First-principles data

At the rev-vdW-DF2//r²SCAN+rVV10 level, the reaction WOCl4 → WOCl3* + Cl* at a full inhibitor layer of butanethiol (bound by BuSH → C4H9S* + ½ H2; 5.6 per nm²), less one molecule per cell, on clean (100) surface of TiN (1.78 nm² surface unit cell) (remark: not checked against measurements; other bonds change too; the inhibitors move aside, over an unknown barrier; the reference layer relaxed to a lower form; the top may be a constrained point on the way into the layer) shows a transition-state energy (relative to the separated reactants) of 0.36 eV and a shift of the transition-state energy by the inhibitor (inhibited less uninhibited surface, each at its best site) of 4.09 eV.
At the transition-state theory on r²SCAN+rVV10 level, the reaction [C7H5O2]* + HfCl4 → Cl* + [C7H5O2]HfCl3* at a full inhibitor layer of benzoic acid (bound by PhCOOH + OH* → C7H5O2* + H2O; 5.0 per nm²) on a-HfO$_{2}$ with a surface OH coverage of 6.7 per nm² (1.19 nm² surface unit cell, gas-phase pressure of 10 Pa) (remark: not checked against measurements; from a constrained structure, not a true saddle; one patch of a glass that a learned potential made; with estimated vibrations) shows a Arrhenius activation energy of the reaction from the adsorbed state (250 °C) of 3.41 eV, a log10 of the prefactor of the reaction from the adsorbed state in s⁻¹ (250 °C) of 11.4, a log10 of the rate constant of the reaction from the adsorbed state in s⁻¹ (250 °C) of -21.5 and a log10 of the reaction probability per collision (250 °C) of -34.9.
At the RPBE//r²SCAN+rVV10 level, the reaction Hf(MeCp)2Me(OMe) → C14H19HfO* + H* (by C-H scission; Hf(MeCp)2Me(OMe) = methoxo(methyl)bis(methylcyclopentadienyl)hafnium) on clean Ru(0001) (1.01 nm² surface unit cell) (remark: r2SCAN+rVV10 missed its lab check on barriers; crowded by its periodic images; other bonds change too) shows a transition-state energy (relative to the separated reactants) of 1.51 eV.
According to transition-state theory on r²SCAN+rVV10, trihydrido(trimethylamine)aluminium adsorbed on a full inhibitor layer of (dimethylamino)trimethylsilane (bound by SiMe3(NMe2) + H* → SiC3H9* + C2H7N; 0.7 per nm²) on methylated a-SiO$_{2}$ representing SiOCH, with surface densities of 2.8 nm⁻² for Si-CH$_{3}$ and 1.4 nm⁻² for OH (1.45 nm² surface unit cell) (remark: not checked against measurements; one patch of a glass that a learned potential made; the slab may have a lower form; with estimated vibrations) has a Arrhenius activation energy of molecular desorption (250 °C) of 0.41 eV, a log10 of the prefactor of molecular desorption in s⁻¹ (250 °C) of 16.4, a log10 of the rate constant of molecular desorption in s⁻¹ (150 °C) of 11.4, a log10 of the rate constant of molecular desorption in s⁻¹ (250 °C) of 12.4 and a log10 of the rate constant of molecular desorption in s⁻¹ (350 °C) of 13.0.
At the transition-state theory on r²SCAN+rVV10 level, the reaction C6H13F3NSi* → C3H4F3* + C3H9NSi* at a full inhibitor layer of (dimethylamino)dimethyl(3,3,3-trifluoropropyl)silane (bound by SiMe2(C2H4CF3)(NMe2) → SiC6H13NF3* + CH3*; 1.3 per nm²) on clean W(110) (1.48 nm² surface unit cell) (remark: this method missed its lab check on layers' densities and losses; faster ways of decomposing weren't searched; the product can fall back, so it assumes a further step that takes 1 s; the products may lie far above their lowest places; with estimated vibrations) shows a log10 of the net rate per site in s⁻¹, ignoring competing reactions (150 °C) of -1.1, a log10 of the net rate per site in s⁻¹, ignoring competing reactions (250 °C) of -1.0, a log10 of the net rate per site in s⁻¹, ignoring competing reactions (350 °C) of -0.8 and a log10 of the net rate per site in s⁻¹, ignoring competing reactions (450 °C) of -0.8.
At the transition-state theory on optB88-vdW//r²SCAN+rVV10 level, the reaction AlHMe2 → AlHMe* + Me* (AlHMe2 = hydridodimethylaluminium) at a full inhibitor layer of aniline (bound by aniline → C6H6N* + ½ H2; 5.4 per nm²) on clean Cu(111) (1.48 nm² surface unit cell, gas-phase pressure of 10 Pa) (remark: not checked against measurements; an inhibitor lifts off the surface, over an unknown barrier; from a constrained structure, not a true saddle; includes a rearrangement of the surface; other bonds change too; the inhibitors move aside, over an unknown barrier; the product can fall back, so it assumes a further step that takes 1 s; the top may be a constrained point on the way into the layer; with estimated vibrations) shows a log10 of the net rate per site in s⁻¹, ignoring competing reactions (150 °C) of -7.4, a log10 of the net rate per site in s⁻¹, ignoring competing reactions (250 °C) of -8.3 and a log10 of the net rate per site in s⁻¹, ignoring competing reactions (350 °C) of -8.9.